Computed values

With HSE06-D3(BJ)//r²SCAN+rVV10, we obtain for the reaction CH3* + H* → CH4(g) (recombinative desorption) at a threefold atom at the trench's edge and the dimer atom that it bears (Ga-CH3 and As-H) on otherwise adsorbate-free β2(2×4) GaAs(001) (periodic surface cell, 2.55 nm²) (remark: r2SCAN+rVV10 missed its lab check on barriers; a higher saddle may lie on the way; the surface rearranged as it relaxed) an activation barrier of 1.84 eV and a reverse barrier (from the adsorbed products) of 1.98 eV.